Computed values

## Co3Cu (P4/mmm), neutral Co vacancy (next to 12 Co), 32-atom cell
PBEsol results
mean outward relaxation of the nearest neighbours around the defect: -0.040 Å
largest displacement of a host atom: 0.055 Å

## Cr1 Ge1 O4 (No. 109), neutral germanium on the chromium site, 36-atom cell
r²SCAN results
mean outward relaxation of the nearest neighbours around the defect: -0.013 Å
largest displacement of a host atom: 0.024 Å

## Ba1 Ga2 Pt2 (No. 129), neutral vacancy on the gallium sublattice (5-fold site), 30-atom cell
r²SCAN results
mean outward relaxation of the nearest neighbours around the defect: -0.025 Å
largest displacement of a host atom: 0.531 Å

## Al2 Cu1 Ti3 (No. 10), neutral vacancy on the aluminum sublattice (site 2 of 3), 24-atom cell
r²SCAN results
mean outward relaxation of the nearest neighbours around the defect: 0.000 Å
largest displacement of a host atom: 0.143 Å

## Ba3 Bi2 Na3 P1 (No. 157), neutral sodium on the barium site, 27-atom cell
r²SCAN results
mean outward relaxation of the nearest neighbours around the defect: -0.053 Å
largest displacement of a host atom: 0.163 Å

## Ti4AuInN2 (P-6m2), neutral N vacancy, 32-atom cell
r²SCAN results
mean outward relaxation of the nearest neighbours around the defect: 0.058 Å
largest displacement of a host atom: 0.073 Å

## Al3 Co4 Ti1 (No. 139), neutral cobalt on the aluminum site (site 2 of 2), 32-atom cell
r²SCAN results
mean outward relaxation of the nearest neighbours around the defect: -0.036 Å
largest displacement of a host atom: 0.042 Å

## Al4 As7 Ga3 (No. 146), neutral arsenic on the aluminum site (site 2 of 2), 28-atom cell
r²SCAN results
mean outward relaxation of the nearest neighbours around the defect: 0.146 Å
largest displacement of a host atom: 0.185 Å

## Br6 In1 K1 Sr2 (No. 146), neutral vacancy on the strontium sublattice (site 1 of 2), 30-atom cell
PBEsol results
mean outward relaxation of the nearest neighbours around the defect: 0.246 Å
largest displacement of a host atom: 0.888 Å

## Ni1 Ru1 Si2 Ta2 (No. 160), neutral vacancy on the ruthenium sublattice, 24-atom cell
r²SCAN results
mean outward relaxation of the nearest neighbours around the defect: -0.153 Å
largest displacement of a host atom: 0.408 Å

## In8P4As3Sb (Cm), neutral In vacancy (site 6 of 8), 32-atom cell
r²SCAN results
mean outward relaxation of the nearest neighbours around the defect: -0.233 Å
largest displacement of a host atom: 0.390 Å

## Ag1 Ba2 I1 O6 (No. 148), neutral vacancy on the silver sublattice, 40-atom cell
r²SCAN results
mean outward relaxation of the nearest neighbours around the defect: -0.003 Å
largest displacement of a host atom: 0.141 Å

## Co1 Ir1 Ta4 (No. 124), neutral cobalt on the iridium site, 24-atom cell
r²SCAN results
mean outward relaxation of the nearest neighbours around the defect: -0.053 Å
largest displacement of a host atom: 0.056 Å

## Pb3 Se2 Te1 (No. 10), neutral vacancy on the tellurium sublattice, 24-atom cell
r²SCAN results
mean outward relaxation of the nearest neighbours around the defect: -0.178 Å
largest displacement of a host atom: 0.424 Å

## Fe7CoB4 (Amm2), neutral Co-on-Fe antisite (site 5 of 5), 36-atom cell
r²SCAN results
mean outward relaxation of the nearest neighbours around the defect: -0.009 Å
largest displacement of a host atom: 0.035 Å

## B2 C2 Hf1 Sr1 (No. 164), neutral vacancy on the strontium sublattice, 24-atom cell
r²SCAN results
mean outward relaxation of the nearest neighbours around the defect: -0.001 Å
largest displacement of a host atom: 0.020 Å

## Ag2 Al3 Sr1 (No. 191), neutral vacancy on the aluminum sublattice, 36-atom cell
r²SCAN results
mean outward relaxation of the nearest neighbours around the defect: 0.006 Å
largest displacement of a host atom: 0.060 Å

## Au1 Pd3 Te8 (No. 12), neutral tellurium on the palladium site (site 1 of 2), 36-atom cell
r²SCAN results
mean outward relaxation of the nearest neighbours around the defect: 0.289 Å
largest displacement of a host atom: 0.326 Å

## ordered W0.75Mo0.25S0.5Se1.5 (No. 8), neutral sulfur on the tungsten site (next to 6 Se), 24-atom cell
r2SCAN+D3(BJ) results
mean outward relaxation of the nearest neighbours around the defect: 0.046 Å
largest displacement of a host atom: 0.111 Å

## Fe2 O9 Sr3 Zr1 (No. 164), neutral vacancy on the iron sublattice, 45-atom cell
r²SCAN results
mean outward relaxation of the nearest neighbours around the defect: 0.207 Å
largest displacement of a host atom: 0.257 Å

## K4Hf5O12 (P-3m1), neutral O vacancy (3-fold site), 42-atom cell
r²SCAN results
mean outward relaxation of the nearest neighbours around the defect: 0.035 Å
largest displacement of a host atom: 0.082 Å

## Pt2 Sr1 Zr2 (No. 139), neutral vacancy on the strontium sublattice, 25-atom cell
r²SCAN results
mean outward relaxation of the nearest neighbours around the defect: -0.022 Å
largest displacement of a host atom: 0.173 Å

## Ba1 I6 Pb2 (No. 166), neutral iodine on the lead site, 36-atom cell
rVV10 results
mean outward relaxation of the nearest neighbours around the defect: 0.096 Å
largest displacement of a host atom: 0.570 Å

## C4 Mo1 Nb6 Ta1 (No. 156), neutral tantalum on the molybdenum site, 48-atom cell
r²SCAN results
mean outward relaxation of the nearest neighbours around the defect: 0.011 Å
largest displacement of a host atom: 0.024 Å